Be3BN (R-3m) / GGA-PBEsol / magnetic moment per atom 0.00 μB per atom
orthorhombic Nb5V4O12 (Pmn21) / r²SCAN+U / magnetic moment per atom 0.00 μB per atom
rhombohedral Ti3Mo3Si2 (R32) / r²SCAN (remark: the magnetic order is undecided) / magnetic moment per atom 0.12 μB per atom
orthorhombic Lu2PdSi3 (Pmma) / r²SCAN / magnetic moment per atom 0.00 μB per atom
rhombohedral Sc2Zr6Ir (R-3) / r²SCAN / magnetic moment per atom 0.00 μB per atom
hexagonal LaHSe (P-6m2) / r²SCANh / magnetic moment per atom 0.00 μB per atom
trigonal LaGeAsO6 (P312) / r²SCAN / magnetic moment per atom 0.00 μB per atom
cubic CaTaN2 (Fd-3m) / r²SCAN / magnetic moment per atom 0.00 μB per atom
Ru2ZnIn4Sn (P42/m) / HSE / magnetic moment per atom 0.00 μB per atom
rhombohedral ScRhSe3 (R3c) / r²SCAN / magnetic moment per atom 0.00 μB per atom
tetragonal NaHgAsS4 (I-4) / r²SCAN+rVV10 / magnetic moment per atom 0.00 μB per atom
rhombohedral OsWRe2O12 (R-3m) / r²SCAN / magnetic moment per atom 0.00 μB per atom
cubic CuHg (Pm-3m) / r²SCAN+rVV10 / magnetic moment per atom 0.00 μB per atom
rhombohedral MgMnF6 (R-3) / r²SCAN+U (remark: the magnetic order is undecided) / magnetic moment per atom 0.38 μB per atom
orthorhombic Be5Si2N6 (Pmm2) / HSE / magnetic moment per atom 0.00 μB per atom
tetragonal SrZn2Sb2 (P4/nmm) / r²SCAN+rVV10 / magnetic moment per atom 0.00 μB per atom